Simulation summary

compound  space group  system  method  remark  result
Ta6C3N  R3  (2-1-13) surface  r2SCAN  -  surface formation energy 2.76 J m-2
Ti6Pt7Al16  Fm-3m  -  r2SCAN  -  mass density 7.70 g/cm3; E_compound − E_competing phases -5 meV atom⁻¹; E_coh 5.20 eV/atom; DOS(EF) 0.32 per eV per atom
Mg7Pd2Ga2  C2/m  -  r2SCAN  -  magnetic moment per atom 0.00 Bohr magnetons per atom
orthorhombic WNiB (210)  Pnma, no. 62  -  r2SCAN  on (210), O next to W, H to B, Ni and W  energy barrier for H2O dissociation from the molecularly adsorbed state (r²SCAN) 0.78 eV; TS energy for H2O bond scission calculated with the r2SCAN meta-GGA -0.262 eV
cubic LiIn5O8  F-43m, no. 216  -  r2SCAN+rVV10  -  mass density 6.45 g/cm3; E_compound − E_competing phases 62 meV atom⁻¹; E_coh 4.56 eV/atom
triclinic MgZr6N  P-1, no. 2  -  r2SCAN  -  bulk modulus B 84 GPa
orthorhombic Ba2CuZn (001)  Amm2, no. 38  -  RPBE  -  nitrogen adsorption energy calculated with the RPBE functional -0.13 eV
rhombohedral Ba3La4O9  R3, no. 146  -  DD-RSH-CAM with spin-orbit coupling  -  calculated Eg 5.64 eV